Calculated properties

r²SCAN+rVV10 predicts that the reaction [C4H12NSi]* + Mo(PhEt)2 → [C4H12NSi]Mo(PhEt)* + PhEt (Mo(PhEt)2 = bis(ethylbenzene)molybdenum) at a full inhibitor layer of bis(dimethylamino)dimethylsilane (bound by SiMe2(NMe2)2 + H* → SiC4H12N* + C2H7N; 2.1 per nm²), less one molecule per cell, on amorphous SiO2 with 4.1 OH per nm² (1.45 nm² cell) (remark: not checked against measurements; a lower path may exist; from a constrained structure, not a true saddle; one patch of a glass that a learned potential made; the reference layer relaxed to a lower form; the slab has a lower form) has an ETS − E(separated reactants) of 1.59 eV and a reaction barrier from the adsorbed state of 2.51 eV.
r²SCAN+rVV10 predicts that Hf(NMe2)4 adsorbed on amorphous HfO2 with 6.7 OH per nm² (coverage 0.84 × 10¹⁴ cm⁻², molecular state) (remark: one small patch, and a learned potential made the glass; at best metastable, as a reacted form is lower in r2SCAN+rVV10; a bond of the surface opens) has a length of the shortest adsorbate-to-surface N-Hf bond of 2.33 Å, a length of the shortest adsorbate-to-surface Hf-O bond of 2.13 Å, a smallest H-acceptor separation among surface-donated O-H···N hydrogen bonds of 1.87 Å, a largest Hf-N bond length change upon adsorption of 0.226 Å and a largest C-N bond length change upon adsorption of 0.019 Å.
optB86b-vdW gives a van der Waals stack of 5 WS2 sheets in the order AbA, CaC, AcA, CbC, BcB (stacking written from the bottom layer up, anion sites capitalized) (remark: not checked against measurements) a valence band edge Ev relative to the vacuum above the top surface of -5.368 eV and a vacuum-aligned CBM (top-side vacuum reference) of -4.270 eV.
HSE06 on r²SCAN+rVV10 geometries gives a free-standing (100) film of 5 cation layers cut from body-centred tetragonal (P42/mnm) AlN (indexing cell: 5.3 × 5.3 × 3.1 Å, adsorbates: none) (remark: not checked against measurements) a surface formation energy (mean of both faces) of 1.66 J/m², an energy above the bulk wurtzite phase (P63mc) of 406.0 meV per cation, an energy of the crystal that it was cut from relative to the bulk wurtzite (P63mc) phase of 66.8 meV per cation and a magnitude of the vacuum-level step across the film of 0.00 eV.
r²SCAN predicts that the (22-1)/(001)[1-10] asymmetric tilt CSL boundary (Σ = 3) in B1-phase MgO (remark: not checked against measurements) has a W_sep (work of separation) of 1.20 J/m².
r²SCAN gives H at the Σ9 (111)/(-1-15) asymmetric [1-10] tilt boundary of an fcc Cu bicrystal (A = 1.00 nm² per solute) (remark: this method missed its lab check) a lowest segregation energy, referenced to an interstitial site in bulk Cu (negative values favour segregation) of -0.12 eV.
r²SCAN gives one additional H atom incorporated in an amorphous Ni50Zr50 matrix (averaged over supercells, no ZPE correction) (remark: this method missed its lab check on diffusion barriers; for H in metallic glasses such barriers are mostly above the measured ones; a learned potential made the glass) a per-atom permeation barrier relative to gaseous H2 of -0.17 eV.
LC-ωPBE-D3(BJ)/SMD//B3LYP-D4 predicts that the two-HF pathway for Sn–O cleavage in the Sn(OH)3-OSn(OH)3 model of SnO2 in aqueous solution (via initial addition of the incoming ligand to the metal, 1 M etchant as a preformed complex, 3 added explicit waters) (remark: this method missed its lab check; includes the metal's uptake of water; the metal may hold too few waters; forms with a further bridge, which can be much lower, were left out) has a ΔGRC relative to isolated reactants (T = 25 °C) of -76.6 kJ mol⁻¹, a relative Gibbs energy of TS1 (Sn-F bond forming and H transfer, 25 °C, separated reactants taken as zero) of -67.5 kJ mol⁻¹, a Gibbs energy change at 25 °C from the separated reactants to the first intermediate (bond uncleaved, metal bearing a new group other than water) of -131.0 kJ mol⁻¹, a ΔG(separated reactants → TS2) for Sn–F bond formation with transfer of H at 25 °C of -86.9 kJ mol⁻¹, a second-intermediate free energy referenced to the free reactants (bond not yet broken, entering group other than water bonded to the metal, 25 °C) of -155.9 kJ mol⁻¹ and a free energy of the third transition state (Sn-O bond breaking) with respect to the isolated reactants at 25 °C of -86.8 kJ mol⁻¹.
PBEsol predicts that the band of the rock of CH3 bonded to C (mixed with the C-C stretch of CH3 bonded to C; N-C stretch of CH3 bonded to N; the 3rd highest in wavenumber of 4 such; 2 modes per cell) at the reacting site after the step Hf(NEtMe)4 → Hf(NEtMe)3* + NEtMe* on clean (100) face of silicon with p(2×2)-ordered buckled dimers (A_cell = 1.2 nm²) (remark: not checked against measurements; the product may have lower forms; rough, from few k-points) has an in-plane IR intensity per cell (x + y) of 160 km/mol.
PBE0-D3(BJ)//ωB97X-D3(BJ) predicts that the gas-phase ion-pair formation e⁻ + HfF4(NHMe2) → HfF3(NHMe2)⁺ + F⁻ + e⁻ (remark: not checked against measurements) has a thermochemical threshold Eth(0 K) of 9.11 eV.
DD-PBE0 on HSE06 geometries predicts that As substituting for N (AsN) in beta-trisilicon tetranitride (charge -3, spin 1/2, on the N site with 3 Si at a mean 1.74 Å, about C1 symmetry, nucleus: Si with 4 N at 1.75 to 1.79 Å, 2.63 Å from the atom with the most spin) (remark: this charge is never the stable one) has a net unpaired spin inside the atomic Voronoi polyhedron of 0.031 electrons.
transition-state theory on rev-vdW-DF2//r²SCAN+rVV10 predicts that the reaction [C2H3O2]* + MoO2Cl2 → Cl* + [C2H3O2]MoO2Cl* at a full inhibitor layer of acetic acid (bound by AcOH → C2H3O2* + ½ H2; 7.6 per nm²), less one molecule per cell, on Ru (0001), bare (at a gas pressure of 10 Pa, in a 1.57 nm² simulation cell) (remark: not checked against measurements; from a constrained structure, not a true saddle; the top may be a constrained point on the way into the layer; with estimated vibrations) has a log10 of the backward rate constant (s⁻¹) at 400 °C of 10.8.
harmonic transition-state theory on RPBE//rev-vdW-DF2 predicts that the reaction CHNH* → CNH* + H* on Mo/N-terminated β-Mo2N(001) (remark: the program warned about an electronic state) has a 300 °C reverse rate constant per site at unit coverages, log10(k/s⁻¹) of 8.2.
PBEsol + Boltzmann transport with a constant mean free path predicts that L12 MgAg3 (relaxed using the r2SCAN functional) (remark: the same calculation in r2SCAN missed its lab check) has a Hall carrier density at 295 K from the absolute value of the average Hall coefficient of 17.2 ×10²² cm⁻³ and a carrier Hall mobility normalised to a mean free path of 1 nm at 295 K of 0.418 cm2/V·s.
r²SCAN+rVV10 gives the reaction Si-CH3 + HBr → Si-Br + CH4 of one molecule with one Si-CH3 bond in carbon-doped oxide (SiCOH) with two CH3 for every three Si (amorphous Si27C18O45H54 model) (reactant state with the molecule at one bond selected as typical: 1.84 Å long, 3 O and 1 C on the attacked Si, 3 H and 1 Si on the outgoing C, whose other bonds lie at 110°, 112° and 112° to it) (remark: the glass is a bond-switching model) an interatomic distance from the attacked Si center to the leaving-group C of 1.84 Å, a distance of the molecule's bromine atom from the attacked silicon atom of 6.22 Å, a distance of the transferred hydrogen atom from the molecule's bromine atom of 1.44 Å and a distance between the leaving C and the transferred H of 5.52 Å.
ωB97M-V without VV10//ωB97X-D3(BJ) gives gaseous GaF2(NH2) (name: amidodifluorogallium) a total dipole moment of 3.29 D.
r²SCAN gives F-43m InP containing 7.3×10²⁰ cm⁻³ of Te_P defects (3.7% of P sites) (periodic impurity array (q = 0), undoped r2SCAN+rVV10 latt. params., w/o SOC) (remark: the same calculation in HSE06 missed its lab check; the sampled k-points may miss some valleys) a blue shift of the absorption edge of the undoped host at the same electron concentration in jellium of 1.021 eV, an optical mass of the pristine host at the same free-electron density with compensating jellium of 0.276 mₑ and an unscreened ħω_p (undoped host, same electron count, jellium background) of 1.91 eV.
r²SCAN predicts that the substitutional Ti-Ti pair on Al sites in nickel monoaluminide (NiAl) (space group Pm-3m) (CsCl type structure, 108-site supercell, 4.99 Å apart, on lattice sites 4.96 Å apart, sharing 1 host neighbour) has a relaxation volume difference ΔΩ_rel (pair minus sum of isolated defects) of 0.3 Å^3, a largest shift in position of any host atom of 0.02 Å, a net Bader charge of titanium of 1.38 e, a minimum Ti-Ni distance of 2.47 Å and a Ti off-site displacement of 0.02 Å.
scalar-relativistic r²SCAN gives an isolated neutral Sb–Xe atom pair (most stable electronic state found) an energy of the HOMO with the atoms 1.4 Å apart of -3.40 eV, an energy of the HOMO with the atoms 1.5 Å apart of -3.46 eV, an energy of the HOMO with the atoms 1.6 Å apart of -3.50 eV, an energy of the HOMO with the atoms 1.8 Å apart of -3.59 eV, an energy of the HOMO with the atoms 2 Å apart of -3.67 eV and an energy of the HOMO with the atoms 2.2 Å apart of -3.74 eV.
LDA gives wurtzite GaN with Mg on 25% of the cation sites and Ti on 25% of the cation sites (stress-free, one quasi-random Ga24Mg12Ti12N48 cell) (remark: not checked against measurements) a √(C33^D/ρ) of 7.38 km s⁻¹.
r²SCAN+rVV10//rev-vdW-DF2 gives the reaction 1/2 [NiCl2]2(g) + Si3H8(g) → NiSi2(s) + SiCl2(g) + 4 H2(g) (remark: this method missed its lab check, putting depositions too far uphill) an electronic energy of reaction of -2.05 eV, a reaction free energy ΔG(T = 200 °C, pi = 1 bar for each gas) of -3.84 eV, a reaction free energy ΔG(T = 300 °C, pi = 1 bar for each gas) of -4.17 eV and a reaction free energy ΔG(T = 400 °C, pi = 1 bar for each gas) of -4.50 eV.
detailed balance with unit sticking on r²SCAN+rVV10//rev-vdW-DF2 gives adsorbed H2O on Ni/Si-terminated NiSi(111) (remark: the same calculation in rev-vdW-DF2 missed its lab check on binding energies) a log10 k_des (s⁻¹) at 200 °C of 7.8, a log10 k_des (s⁻¹) at 300 °C of 9.1 and a log10 k_des (s⁻¹) at 400 °C of 10.0.
LAK gives Zr2CuGe4 (space group Cmcm) (r2SCAN-relaxed structure, c < a < b) a specific Sharvin conductance, (001) plane of 0.365 ×10¹⁵ S/m², a specific Sharvin conductance, (100) plane of 0.395 ×10¹⁵ S/m², a specific Sharvin conductance, (010) plane of 0.179 ×10¹⁵ S/m², a specific Sharvin conductance, (110) plane of 0.394 ×10¹⁵ S/m², a specific Sharvin conductance, (101) plane of 0.345 ×10¹⁵ S/m² and a specific Sharvin conductance, (011) plane of 0.365 ×10¹⁵ S/m².
HSE06 predicts that Ca2Ni3Ge2 (space group Pmma) (r2SCAN structure, axes b < c < a) has a specific Sharvin conductance, (111) plane of 0.424 ×10¹⁵ S/m².
HSE06 ΔSCF on r²SCAN geometries predicts that Bi substituting for Zn (BiZn) in wurtzite zinc(II) oxide (space group P63mc) (charge +1, atom: O with 3 Zn at 1.99 to 2.01 Å and 1 Bi at 2.21 Å, 2.2 Å from the defect) (remark: such values missed their lab check) has an O 1s core-level binding energy shift from the defect-free crystal of 0.42 eV.
optB88-vdW//rev-vdW-DF2 predicts that TaBr_ads + H_ads -> Ta_ads + HBr_ads on TaSi2(10-12) (Si-terminated) (remark: the same calculation in rev-vdW-DF2 missed its lab check; the saddle is mainly another motion than the bond's breaking) has a reaction barrier referenced to the separately adsorbed reactants of 2.78 eV.
rev-vdW-DF2 predicts that atomic Cl adlayer on Al-terminated Al3Ti(110) (lateral cell area: 1.4 nm²) (remark: the surface itself rearranges; may be far too high, as forms that rebuild the surface were set aside) has an eΦ at an adsorbate coverage of 10.0 per nm² of 5.12 eV, a mean net charge per adsorbate from Bader analysis, coverage 10.0 per nm² of -0.83 e, an eΦ at an adsorbate coverage of 11.4 per nm² of 5.42 eV, a mean net charge per adsorbate from Bader analysis, coverage 11.4 per nm² of -0.84 e, an eΦ at an adsorbate coverage of 12.9 per nm² of 5.91 eV and a mean net charge per adsorbate from Bader analysis, coverage 12.9 per nm² of -0.83 e.
LAK on r²SCAN geometries gives an In atom (bonded to 5 O; 2.89 Å from the defect) at interstitial H (charge -1; as H on metal; nearest metals Zn at 1.7 Å, In at 2.1 Å, Zn at 2.9 Å, In at 2.9 Å and Ga at 3.3 Å) in amorphous InGaZnO4 of low density (4.75 g/cm³) (remark: such values missed their lab check, which had only other elements; a learned potential made the glass; usually not the lowest form at this charge) a ¹¹⁵In quadrupole coupling C_Q (eQV_zz/h) of -275 MHz.
ωB97M-V//r²SCAN+rVV10 gives the reaction Co* + CO(g) → Co(CO)* at a top Co atom (originally bonded to 5 Cl) on CoCl2(10-14) (1.49 nm² cell) (remark: not checked against measurements; another spin state is close in energy) a reaction energy of the ligand's uptake of -0.30 eV.
r²SCAN+rVV10 predicts that an unsupported 3-cation-layer slab model of the (100) surface of cubic fluorite CeO2 (Fm-3m) (nothing adsorbed on either face) (remark: this method missed its lab check) has a bulk-referenced out-of-plane strain between cation planes 1 and 2 (labeled from the surface, two-face average) of 1.7 %.
B2GP-PLYP-D3(BJ)//ωB97X-D3(BJ) predicts that the RuHCl + Cl channel of gas-phase RuHCl2 dissociation (remark: not checked against measurements; a ground state's spin is unsure) has a D_0 of 3.84 eV.
HSE06 on r²SCAN geometries predicts that an O atom (neighbours Ga at 1.91 Å (which has 5 O), In at 2.08 Å (4 O), In at 2.25 Å (6 O), In at 2.43 Å (5 O); 3.39 Å from the defect) at an O vacancy holding one H (charge +1; as H on metal; the missing O was bonded to 3 In and 1 Zn; nearest metals In at 1.9 Å, In at 2.2 Å, In at 2.3 Å, Ga at 3.5 Å and Zn at 3.5 Å) in amorphous 2:1:1 indium-gallium-zinc oxide (remark: such values missed their lab check; a learned potential made the glass; includes a lasting rearrangement of the glass) has a C_Q (e²qQ/h) of ¹⁷O of -2.83 MHz and a ηQ of 0.38.